DFT results

| formula | system | method | remark | ¹⁷O NMR quadrupolar coupling parameter C_Q [MHz] |
|---|---|---|---|---|
| amorphous InGaZnO4 with a low mass density of 5.53 g cm⁻³ | O atom (bonded to 1 Ga and 3 Zn; 3.63 Å from the defect) at an O vacancy (charge +2; the missing O was bonded to 1 Ga and 2 Zn; nearest metals Zn at 2.2 Å, Ga at 2.3 Å, Zn at 2.5 Å, Zn at 3.1 Å and Ga at 3.7 Å) | LAK on r2SCAN geometries | such values missed their lab check; a learned potential made the glass | 1.74 |
| a-InGaZnO (In:Ga:Zn = 2:1:1) | O atom (bonded to 3 In and 1 Ga; 3.70 Å from the defect) at an O vacancy (charge 0; the missing O was bonded to 3 In and 1 Zn; nearest metals Zn at 1.8 Å, In at 1.9 Å, In at 2.1 Å, In at 2.2 Å and In at 3.6 Å) | HSE06 on r2SCAN geometries | such values missed their lab check; a learned potential made the glass; includes a lasting rearrangement of the glass | -1.71 |
| a-InGaZnO (In:Ga:Zn = 2:3:1) | O atom (bonded to 2 Ga and 1 Zn; 3.14 Å from the defect) at interstitial H (charge +1; as a hydroxyl; nearest metals Ga at 2.4 Å, Ga at 2.7 Å, In at 2.7 Å, Zn at 2.8 Å and Ga at 2.9 Å) | LAK on r2SCAN geometries | such values missed their lab check; a learned potential made the glass | 5.29 |
| a-InGaZnO (In:Ga:Zn = 10:1:1) | O atom (bonded to 4 In; 2.97 Å from the defect) at interstitial H (charge +1; as a hydroxyl; nearest metals In at 2.7 Å, In at 2.7 Å, In at 2.8 Å, In at 2.8 Å and In at 2.9 Å) | LAK on r2SCAN geometries | such values missed their lab check; a learned potential made the glass | 1.29 |
| amorphous In-Zn oxide (In:Zn = 1:3) | O atom (bonded to 1 In and 3 Zn; 2.87 Å from the defect) at an O vacancy (charge +2; the missing O was bonded to 2 In and 2 Zn; nearest metals In at 2.1 Å, Zn at 2.6 Å, Zn at 2.6 Å, In at 2.7 Å and Zn at 3.2 Å) | HSE06 on r2SCAN geometries | such values missed their lab check; a learned potential made the glass; includes a lasting rearrangement of the glass; the sign means little, as η is near 1 | -2.23 |